Calculations on Y12Ni6Sb in Im-3 with DFT (r2SCAN) yield a calculated band gap with SOC of 0.00 eV. Calculations on tetragonal FeMnSi₂ in P4/mmm with DFT (r2SCAN) yield an ε′(633 nm) of 8.1 and an optical dielectric constant (imaginary part, 633 nm) of 11. With DFT (r2SCAN), we obtain for rhombohedral Au₂PdMg₄Li in R-3m an electronic density of states at the Fermi level N(E_F) of 0.28 per eV per atom. With DFT (r2SCAN), we obtain for the 193Ir Mössbauer spectrum of SrRu2IrGa4 in R-3m an iridium isomer shift referenced to metallic iridium of -1.09 mm/s. With DFT (r2SCAN), we obtain for hexagonal Co₁₂Ta₂P₇ in P-6 a mean net atomic charge of Ta from Bader analysis of 1.57 e, a mean net atomic charge of Co from Bader analysis of 0.13 e and a mean net atomic charge of P from Bader analysis of -0.66 e. With DFT (r2SCAN), we obtain for triclinic Sn₅In in P-1 a C11 of 81.4 GPa, a C12 of 35.8 GPa, a C13 of 39.2 GPa, a C22 of 86.6 GPa, a C23 of 31.8 GPa and a C33 of 81.2 GPa. Calculations on tetragonal SnCu₃S₄ in I-42m with DFT (r2SCAN) yield a plasma frequency of 2.93 eV, a root-mean-square Fermi velocity of 3.61 ×10⁵ m/s, a λ × ρ_0 of 21.8 ×10⁻¹⁶ Ω m², a minimum plasma frequency of 2.90 eV, a largest principal plasma frequency of 2.94 eV and a ρλ product along the best axis of 21.5 ×10⁻¹⁶ Ω m². With DFT (r2SCAN), we obtain for monoclinic CoZr₄Ge₃ in Pm a bulk modulus B of 133 GPa. With r2SCAN+U, we obtain for triclinic MnCr₂V₃P₆O₂₄ in P1 a mean atomic volume of 11.8 A^3/atom. With DFT (r2SCAN), we obtain for Ba2AgZn5 in Cmcm an electric field gradient V_zz at Ag of 12.8 ×10²¹ V/m² and an asymmetry parameter of the electric field gradient at Ag of 0.51. Calculations on trigonal OsCoPbO₆ in P312 with r2SCAN+U yield an average atomic basin volume of lead from Bader analysis of 20.3 Å^3, an average atomic basin volume of cobalt from Bader analysis of 7.1 Å^3, an average atomic basin volume of osmium from Bader analysis of 9.8 Å^3 and an average atomic basin volume of oxygen from Bader analysis of 12.9 Å^3. With r2SCAN+U, we obtain for tetragonal MoTaSr₂O₆ in I4/m a mean net atomic charge of Sr from Bader analysis of 1.63 e, a mean net atomic charge of Ta from Bader analysis of 2.97 e, a mean net atomic charge of Mo from Bader analysis of 2.00 e and a mean net atomic charge of O from Bader analysis of -1.37 e.